Calculated properties

Calculations on GeSi2N4 [Pm] (at 4.5 GPa) with LDA yield an effective mass of electrons of 0.54 m0.
With PBE, we obtain for magnesium monoxide [R-3m] (+0.5% biaxial strain in the (0001) plane) an effective mass of electrons of 0.39 m0.
With r2SCAN+D3(BJ), we obtain for In5AlP6 [Cm] (-1.5% uniaxial strain along [001]) an effective mass of electrons of 0.11 m0.
With r2SCAN, we obtain for a sheet of MnBi2Se2Te2 an effective mass of electrons of 0.13 m0.
Calculations on ScInO3 [R32] (+1% biaxial strain in the (0001) plane) with PBE yield an effective mass of electrons of 0.33 m0.
Calculations on ordered Hf0.25Zr0.75O2 [Pmmm] with LAK (remark: doubtful) yield an effective mass of electrons of 0.84 m0.
With PBEsol, we obtain for ferroelectric LiNbO3 [R3c] (+1.6% biaxial strain in the (10-10) plane) an effective mass of electrons of 1.14 m0.
With GLLB-SC, we obtain for WMoS2Se2 [P3m1] (+1% biaxial strain in the (0001) plane) (remark: doubtful: the k-points may have missed a band edge, or a crossing of bands) an effective mass of electrons of 0.57 m0.
Calculations on KCu2NbSe4 [Ama2] (-2.4% biaxial strain in the (001) plane) with PBE (remark: doubtful) yield an effective mass of electrons of 1.88 m0.
Calculations on NaBaTiBiO6 [F-43m] with PBE yield an effective mass of electrons of 0.34 m0.
With PBE, we obtain for ordered Ge1.5Si1.5N4 [C2] (+1.2% uniaxial strain along [001]) an effective mass of electrons of 0.39 m0.
Calculations on MgCl2 [P42/mnm] (-2% biaxial strain in the (001) plane) with PBEsol yield an effective mass of electrons of 0.36 m0.